Simulation summary

1. monoclinic Au2Br3Cl (Pm, #6), under an applied pressure of 2 GPa: BEEF-vdW density of states within about 0.2 eV of the Fermi energy 0.766 states/eV per atom
2. orthorhombic TaH (Cccm, #66): WC density of states within about 0.2 eV of the Fermi energy 0.243 states/eV per atom, Fermi velocity averaged over the Fermi surface 6.452 10⁵ m/s
3. trigonal MoW2TaP4 (P3m1, #156): HISS density of states within about 0.2 eV of the Fermi energy 0.290 states/eV per atom
4. cubic Ni3CoS4 (P-43m, #215): PBEsol density of states within about 0.2 eV of the Fermi energy 0.752 states/eV per atom, spin polarization near E_F 26.00 %, G_VRH 27.55 GPa, Hill-averaged Young's modulus 71.80 GPa, second-order elastic constant C11 116.3 GPa, second-order elastic constant C12 33.08 GPa
5. tetragonal Ag2LaGeSi (I4mm, #107), ε_biax = +2.4% in the (001) plane, all other strains zero: rev-vdW-DF2 density of states within about 0.2 eV of the Fermi energy 0.283 states/eV per atom
6. hexagonal InAg3 (P-6m2, #187): LDA density of states within about 0.2 eV of the Fermi energy 0.231 states/eV per atom
7. orthorhombic CaBa3 (Pmm2, #25): LDA density of states within about 0.2 eV of the Fermi energy 1.476 states/eV per atom
8. tetragonal Ta2YSi2C (P4/mmm, #123): r2SCAN density of states within about 0.2 eV of the Fermi energy 0.431 states/eV per atom, ħω_p (directional average) 3.252 eV, intraband plasma energy for polarisation parallel to the basal plane 3.542 eV, unscreened plasma frequency along c 2.573 eV, ρ × λ (directional average) 19.64 10⁻¹⁶ Ω m², (ρλ)_ab 16.67 10⁻¹⁶ Ω m²
9. tetragonal Cu3AsSe4 (I-42m, #121), +0.8% uniaxial deformation along [001]: PBEsol+SOC density of states within about 0.2 eV of the Fermi energy 0.309 states/eV per atom
10. Y2Cu2GeSn (P-6m2): PBEsol+SOC density of states within about 0.2 eV of the Fermi energy 0.349 states/eV per atom
11. VZrS3Te (P3m1): rVV10 density of states within about 0.2 eV of the Fermi energy 0.478 states/eV per atom, spin polarization near E_F 66.45 %, G_VRH 19.41 GPa, Hill-averaged Young's modulus 49.19 GPa, second-order elastic constant C11 98.15 GPa, second-order elastic constant C12 32.74 GPa
12. orthorhombic Al2IrY (Cmcm, #63): LDA (VWN) density of states within about 0.2 eV of the Fermi energy 0.646 states/eV per atom
13. tetragonal Ru2Nb (I4/mmm, #139), constrained to the MoRu2 lattice: rev-vdW-DF2 density of states within about 0.2 eV of the Fermi energy 0.915 states/eV per atom, Fermi velocity averaged over the Fermi surface 4.157 10⁵ m/s
14. hexagonal AuAgBa2As2 (P-6m2, #187): r²SCAN+SOC density of states within about 0.2 eV of the Fermi energy 0.020 states/eV per atom
15. orthorhombic Al3Pt5 (Cmmm, #65): vdW-DF-cx density of states within about 0.2 eV of the Fermi energy 0.311 states/eV per atom
16. trigonal MoTiSi3C5 (P3m1, #156), (0001) biaxial strain, ε = -1%: vdW-DF3-opt2 density of states within about 0.2 eV of the Fermi energy 0.332 states/eV per atom, strain energy E_s 3.171 meV/atom, average in-plane normal stress (+ tensile, − compressive) -4.346 GPa
17. tetragonal Pd2PtAg (P4/mmm, #123), constrained to the MgPtPd2 lattice: optB88-vdW (remark: doubtful) density of states within about 0.2 eV of the Fermi energy 1.057 states/eV per atom, Fermi velocity averaged over the Fermi surface 3.203 10⁵ m/s
18. Ta3Mn (P4/mmm): r2SCAN density of states within about 0.2 eV of the Fermi energy 1.002 states/eV per atom, Fermi velocity averaged over the Fermi surface 4.500 10⁵ m/s, G_VRH 51.45 GPa, Hill-averaged Young's modulus 143.0 GPa, second-order elastic constant C11 272.6 GPa, second-order elastic constant C12 208.8 GPa
19. IrAlO4 (Cmmm): WC density of states within about 0.2 eV of the Fermi energy 0.397 states/eV per atom
20. hexagonal SnHf2N (P6_3/mmc, #194), constrained to the Hf2GeN lattice: PBEsol density of states within about 0.2 eV of the Fermi energy 0.372 states/eV per atom
21. tetragonal InPt2TiSr (I-4m2, #119): WC density of states within about 0.2 eV of the Fermi energy 1.052 states/eV per atom
22. CoNiGeSi (Pmc21): HISS density of states within about 0.2 eV of the Fermi energy 0.131 states/eV per atom
23. trigonal GaZnAu2Hg (P3m1, #156): r2SCAN density of states within about 0.2 eV of the Fermi energy 0.282 states/eV per atom
24. rhombohedral AlGa3As3N (R3m, #160): LDA density of states within about 0.2 eV of the Fermi energy 0.079 states/eV per atom